r2SCAN predicts that orthorhombic Sr$_{2}$Ag$_{3}$Al$_{5}$ [Ibam] has a formation energy of -0.28 eV/atom.
r2SCAN+rVV10 gives monoclinic Li$_{2}$Ge$_{3}$Br$_{8}$ [C2/m] a formation energy of -0.90 eV/atom.
r2SCAN+rVV10 predicts that tetragonal Ca$_{2}$SnBi [P4/mmm] has a formation energy of -0.77 eV/atom.
r2SCAN predicts that ZrCo2Ni4 [I4/mmm] has a formation energy of -0.19 eV/atom.
r2SCAN+rVV10 gives orthorhombic RbLuZnTe$_{2}$S [Cmcm] a formation energy of -1.38 eV/atom.
r2SCAN+rVV10 gives RbPb2NpCl8 [Pmmm] a formation energy of -1.92 eV/atom.
r2SCAN+U gives rhombohedral CuNi$_{2}$IrO$_{6}$ [R3] a formation energy of -0.96 eV/atom.
r2SCAN predicts that rhombohedral CuCdF$_{6}$ [R$\bar{3}$] has a formation energy of -1.72 eV/atom.
r2SCAN gives tetragonal Zr$_{5}$Al$_{11}$ [P4mm] a formation energy of -0.51 eV/atom.
r2SCAN gives cubic ScZrCoRh [F$\bar{4}$3m] a formation energy of -0.64 eV/atom.
r2SCAN predicts that rhombohedral Sc$_{2}$MnAl$_{3}$ [R$\bar{3}$m] has a formation energy of -0.50 eV/atom.
r2SCAN predicts that tetragonal Ca$_{2}$PdPt$_{4}$Sb$_{3}$ [P$\bar{4}$m2] has a formation energy of -0.74 eV/atom.
r2SCAN+rVV10 gives rhombohedral Rb$_{3}$Ce$_{3}$MgSe$_{8}$ [R$\bar{3}$m] a formation energy of -1.75 eV/atom.
r2SCAN gives orthorhombic Cr$_{2}$NiPt$_{5}$ [Pbam] a formation energy of -0.32 eV/atom.
r2SCAN gives rhombohedral La$_{16}$Mg$_{3}$Ni$_{4}$Al [R3m] a formation energy of -0.19 eV/atom.
r2SCAN gives tetragonal Sc$_{2}$Ni$_{3}$P$_{4}$ [P$\bar{4}$m2] a formation energy of -1.04 eV/atom.
r2SCAN gives orthorhombic Ba$_{2}$ZnMoN$_{4}$ [Pmmn] a formation energy of -0.82 eV/atom.
r2SCAN predicts that monoclinic LaTaON$_{2}$ [P2$_{1}$/c] has a formation energy of -2.25 eV/atom.
r2SCAN gives hexagonal Mn$_{4}$GaGeC$_{2}$ [P$\bar{6}$m2] a formation energy of -0.10 eV/atom.
r2SCAN predicts that monoclinic Sr$_{2}$PdSn$_{2}$ [C2/m] has a formation energy of -0.77 eV/atom.
r2SCAN gives hexagonal RbNbSi$_{3}$O$_{9}$ [P$\bar{6}$c2] a formation energy of -2.95 eV/atom.
r2SCAN gives tetragonal Ca$_{5}$Pd$_{2}$Ga [I4/mcm] a formation energy of -0.56 eV/atom.
r2SCAN gives monoclinic Ba$_{3}$RuO$_{6}$ [P2$_{1}$/c] a formation energy of -2.26 eV/atom.
r2SCAN+U predicts that trigonal Ac$_{3}$Ga$_{2}$CrO$_{9}$ [P$\bar{3}$m1] has a formation energy of -3.10 eV/atom.